DFT results

At the SevenNet-0 (machine-learned potential) level, TiMo2TaSi4 (Pmm2) shows a B$_0$ of 223 GPa.
At the PBEsol level, LaScO$_3$ (No. 74) (in the LaYO$_3$ lattice) shows a B$_0$ of 80 GPa.
According to PET-OMat-S (machine-learned potential), Sr$_2$Cr$_3$O$_5$ (No. 65) has a B$_0$ of 94 GPa.
According to PBEsol, Mo$_4$IrRhCo$_2$ (No. 123) has a B$_0$ of 298 GPa.
According to vdW-DF2, InGaSb$_2$ (No. 156) has a B$_0$ of 30 GPa.
According to LDA, P$_2$Se$_3$ (No. 164) has a B$_0$ of 48 GPa.
At the PBEsol level, Hf3W (Immm) shows a B$_0$ of 133 GPa.
According to HSE06, NbIrPb (No. 216) has a B$_0$ of 181 GPa.
According to PET-OMat-S (machine-learned potential), MgLaNi2Sb2 (P-3m1) has a B$_0$ of 85 GPa.
At the r2SCAN level, Mg$_4$Ta$_2$Ni$_3$Pd$_3$ (No. 123) shows a B$_0$ of 122 GPa.
At the PBEsol level, Zr$_5$Zn (No. 123) shows a B$_0$ of 100 GPa.
According to r2SCAN, TlGaTe$_2$ (No. 140) has a B$_0$ of 25 GPa.
According to PET-MAD-S 1.6 (machine-learned potential), CaPb2Te3 (C2/c) has a B$_0$ of 39 GPa.
According to PBEsol, ZrPdCuIn (No. 216) (in the TiPdCuIn lattice) has a B$_0$ of 211 GPa.
At the MACE-MPA-0 (machine-learned potential) level, V4Re3 (R-3m) shows a B$_0$ of 334 GPa.
At the LDA level, PbHg$_3$S$_4$ (No. 215) shows a B$_0$ of 62 GPa.
According to PET-OMat-S (machine-learned potential), NbRh4Al (F-43m) has a B$_0$ of 213 GPa.
At the PBEsol level, Sc2HfPd (P4/mmm) shows a B$_0$ of 97 GPa.
At the PET-OMat-S (machine-learned potential) level, In$_3$Ga$_3$Al$_4$P$_6$As$_4$ (No. 8) shows a B$_0$ of 66 GPa.
According to HSE06, WGe$_2$ (No. 180) has a B$_0$ of 199 GPa.
According to PBEsol, Rb$_4$Te$_3$Se (No. 6) has a B$_0$ of 15 GPa.
At the r2SCAN+D3(BJ) level, CH$_4$N$_2$S (No. 129) shows a B$_0$ of 23 GPa.
At the PBEsol level, YbGa$_2$Al$_2$ (No. 139) shows a B$_0$ of 68 GPa.
According to PET-OMAD-S (machine-learned potential), Sc$_2$AlN$_3$ (No. 36) has a B$_0$ of 164 GPa.
According to r2SCAN, Ba2SrMgS4 (P2/m) has a B$_0$ of 51 GPa.
According to PBEsol, Au$_2$TaSe (No. 166) has a B$_0$ of 117 GPa.
At the PET-OMAD-S (machine-learned potential) level, In$_2$PbC (No. 194) shows a B$_0$ of 62 GPa.
According to PBEsol, NbIr (P4/mmm) has a B$_0$ of 285 GPa. Measurements on it find a bulk modulus of 301 GPa (CuAu type).
At the PET-OMat-S (machine-learned potential) level, Ti6RuTeSe (P-62c) shows a B$_0$ of 127 GPa.
According to MACE-MPA-0 (machine-learned potential), Fe2Ir5 (Immm) (remark: not the ground state) has a B$_0$ of 313 GPa.
At the LDA level, CaCd (Pnma) shows a B$_0$ of 36 GPa.
According to SevenNet-l3i5 (machine-learned potential), Co$_2$AgCu (No. 8) has a B$_0$ of 153 GPa.